First-principles data

Calculations on trigonal Sc3Ru2Ir (space group P-3m1) with DFT (r2SCAN) yield an interband ε2 (3 eV) of 12 and an interband ε2 (5 eV) of 14.
Calculations on monoclinic MgPt2 (space group C2/m) with DFT (r2SCAN) yield an interband ε2 (3 eV) of 14 and an interband ε2 (5 eV) of 5.6.
With DFT (r2SCAN), we obtain for tetragonal Ti5Mn (space group P4/mmm) an interband ε2 (3 eV) of 21 and an interband ε2 (5 eV) of 7.4.
Calculations on hexagonal Ta2AgAl3 (space group P6_3/mmc) with DFT (r2SCAN) yield an interband ε2 (0.5 eV) of 45, an interband ε2 (0.75 eV) of 48, an interband ε2 (1 eV) of 37, an interband ε2 (1.25 eV) of 28, an interband ε2 (1.5 eV) of 24 and an interband ε2 (2 eV) of 22.
With DFT (r2SCAN), we obtain for tetragonal Sr2Pd3AgGa4 (space group P-4m2) an interband ε2 (3 eV) of 4.0 and an interband ε2 (5 eV) of 4.4.
With DFT (r2SCAN), we obtain for rhombohedral BaRhZnGa (space group R3m) an interband ε2 (3 eV) of 4.7 and an interband ε2 (5 eV) of 4.3.
With DFT (r2SCAN), we obtain for tetragonal Rh5Zn4Al (space group P4/mmm) an interband ε2 (3 eV) of 12 and an interband ε2 (5 eV) of 4.4.
With r²SCAN+U, we obtain for hexagonal RbV3F9 (space group P6/mmm) an interband ε2 (0.5 eV) of 0.27, an interband ε2 (0.75 eV) of 0.01, an interband ε2 (1 eV) of 0.63, an interband ε2 (1.25 eV) of 0.79, an interband ε2 (1.5 eV) of 0.17 and an interband ε2 (2 eV) of 0.00.
Calculations on CrUS3 (space group Pnma) with DFT (r2SCAN) yield an interband ε2 (3 eV) of 5.0 and an interband ε2 (5 eV) of 8.1.
With DFT (r2SCAN), we obtain for AgZn4Ga3 (space group C2/m) an interband ε2 (0.5 eV) of 98, an interband ε2 (0.75 eV) of 67, an interband ε2 (1 eV) of 64, an interband ε2 (1.25 eV) of 51, an interband ε2 (1.5 eV) of 39 and an interband ε2 (2 eV) of 25.
With DFT (r2SCAN), we obtain for cubic Lu2RhIr (space group Fm-3m) an interband ε2 (3 eV) of 6.0 and an interband ε2 (5 eV) of 14.
Calculations on tetragonal CaCoAgGe (space group P4/nmm) with DFT (r2SCAN) yield an interband ε2 (0.5 eV) of 29, an interband ε2 (0.75 eV) of 33, an interband ε2 (1 eV) of 34, an interband ε2 (1.25 eV) of 21, an interband ε2 (1.5 eV) of 14 and an interband ε2 (2 eV) of 11.
Calculations on orthorhombic ordered ZnGa2.25Al2.75 (space group Cmmm) with DFT (r2SCAN) yield an interband ε2 (0.5 eV) of 312, an interband ε2 (0.75 eV) of 165, an interband ε2 (1 eV) of 93, an interband ε2 (1.25 eV) of 61, an interband ε2 (1.5 eV) of 39 and an interband ε2 (2 eV) of 28.
With DFT (r2SCAN), we obtain for trigonal TaMo2 (space group P-3m1) an interband ε2 (0.5 eV) of 32, an interband ε2 (0.75 eV) of 34, an interband ε2 (1 eV) of 33, an interband ε2 (1.25 eV) of 36, an interband ε2 (1.5 eV) of 34 and an interband ε2 (2 eV) of 22.
Calculations on tetragonal Ga2BiAs (space group I-42d) with r²SCAN+rVV10 yield an interband ε2 (3 eV) of 13 and an interband ε2 (5 eV) of 9.9.
With DFT (r2SCAN), we obtain for Ba2Pd4Ga3Si (space group P-4m2) an interband ε2 (0.5 eV) of 83, an interband ε2 (0.75 eV) of 53, an interband ε2 (1 eV) of 43, an interband ε2 (1.25 eV) of 30, an interband ε2 (1.5 eV) of 21 and an interband ε2 (2 eV) of 11.
Calculations on orthorhombic Y2CoIrAl4 (space group Amm2) with DFT (r2SCAN) yield an interband ε2 (0.5 eV) of 53, an interband ε2 (0.75 eV) of 35, an interband ε2 (1 eV) of 28, an interband ε2 (1.25 eV) of 22, an interband ε2 (1.5 eV) of 20 and an interband ε2 (2 eV) of 17.
With DFT (r2SCAN), we obtain for tetragonal Ta2VIr (space group P4_2/mmc) an interband ε2 (3 eV) of 18 and an interband ε2 (5 eV) of 9.1.
Calculations on tetragonal La3MgPd2 (space group P4/mmm) with DFT (r2SCAN) yield an interband ε2 (0.5 eV) of 72, an interband ε2 (0.75 eV) of 42, an interband ε2 (1 eV) of 24, an interband ε2 (1.25 eV) of 18, an interband ε2 (1.5 eV) of 16 and an interband ε2 (2 eV) of 15.
Calculations on rhombohedral Sc2SnC (space group R-3m) with DFT (r2SCAN) yield an interband ε2 (3 eV) of 13 and an interband ε2 (5 eV) of 7.1.
Calculations on monoclinic Ag5S2F2 (space group C2/m) with DFT (r2SCAN) yield an interband ε2 (0.5 eV) of 10, an interband ε2 (0.75 eV) of 17, an interband ε2 (1 eV) of 5.4, an interband ε2 (1.25 eV) of 2.2, an interband ε2 (1.5 eV) of 2.7 and an interband ε2 (2 eV) of 1.5.
Calculations on NdMnGeH (space group P4/nmm) with DFT (r2SCAN) yield an interband ε2 (3 eV) of 11 and an interband ε2 (5 eV) of 8.7.
With DFT (r2SCAN), we obtain for monoclinic Y2RhZn3 (space group Cm) an interband ε2 (0.5 eV) of 102, an interband ε2 (0.75 eV) of 61, an interband ε2 (1 eV) of 46, an interband ε2 (1.25 eV) of 30, an interband ε2 (1.5 eV) of 26 and an interband ε2 (2 eV) of 16.
Calculations on SmPt2Si2 (space group P4/nmm) with DFT (r2SCAN) yield an interband ε2 (3 eV) of 9.9 and an interband ε2 (5 eV) of 9.0.